Calculated properties

crystal, space group, method, energy of formation [eV/atom]
SnMgPAs, Cc, r2SCAN, -0.4